First-principles data

When Nb$_3$CN$_2$ [Immm, #71] is calculated with r²SCAN+rVV10, the electronic density of states near the Fermi level (within about 0.2 eV) is 0.343 states/eV per atom.
We ran AM05 on SnSiAs2 [I-42d] and found that its electronic density of states near the Fermi level (within about 0.2 eV) is 0.122 states/eV per atom.
We ran PBEsol on Mg3LaSc2 [P4/mmm] and found that its electronic density of states near the Fermi level (within about 0.2 eV) is 1.049 states/eV per atom, its polycrystalline shear modulus in the Voigt-Reuss-Hill approximation is 22.95 GPa, its isotropic Young's modulus in the Voigt–Reuss–Hill (VRH) scheme is 58.75 GPa, its elastic modulus C$_{11}$ is 57.59 GPa, its elastic modulus C$_{12}$ is 35.35 GPa and its elastic modulus C$_{13}$ is 40.22 GPa.
When MoTaS2Se2 [P-6m2] is calculated with r²SCAN+rVV10, the electronic density of states near the Fermi level (within about 0.2 eV) is 0.454 states/eV per atom.
When Mn$_2$NiIn$_3$ [P4/mmm, #123] is calculated with MS-B86bl, the electronic density of states near the Fermi level (within about 0.2 eV) is 0.567 states/eV per atom, the spin polarisation near the Fermi level is -35.46 % and the maximum spin magnetic moment on a single atom is 3.398 μB.
We ran HSE06 on MnFe3C4 [Pmm2] and found that its electronic density of states near the Fermi level (within about 0.2 eV) is 0.220 states/eV per atom.
We ran mBEEF on TiRh$_2$Al$_5$ [Cm, #8] and found that its electronic density of states near the Fermi level (within about 0.2 eV) is 0.478 states/eV per atom.
We ran vdW-DF2 on Pd$_2$In$_3$ [P$\bar{3}$m1, #164] (-3% biaxial strain parallel to (10$\bar{1}$0), zero out-of-plane strain) and found that its electronic density of states near the Fermi level (within about 0.2 eV) is 0.288 states/eV per atom.
We ran TASK on A15 triniobium aluminide [Pm$\bar{3}$n, #223] (uniaxial strain ∥ [001]: -0.5%) and found that its electronic density of states near the Fermi level (within about 0.2 eV) is 1.341 states/eV per atom.
We ran PBEsol on GdYP$_2$ [R$\bar{3}$m, #166] (under biaxial strain of +1.2% in the (0001) plane) and found that its electronic density of states near the Fermi level (within about 0.2 eV) is 0.114 states/eV per atom, its spin polarisation near the Fermi level is 18.07 %, its maximum spin magnetic moment on a single atom is 6.792 μB, its E$_{strain}$ is 2.982 meV/atom and its direction-averaged in-plane stress σ$_{ip}$ (positive for tension) is 1.850 GPa.
We ran PBEsol on L21 Ni$_2$CuSn (+1.5% [110]/[001] shear strain) and found that its electronic density of states near the Fermi level (within about 0.2 eV) is 0.538 states/eV per atom, its ⟨v$_F$⟩ is 6.208 10⁵ m/s, its E$_{strain}$ is 0.884 meV/atom and its τ is 1.483 GPa.
We ran LAK on Sc$_3$Pd$_2$In$_4$ [P$\bar{6}$, #174] and found that its electronic density of states near the Fermi level (within about 0.2 eV) is 0.310 states/eV per atom.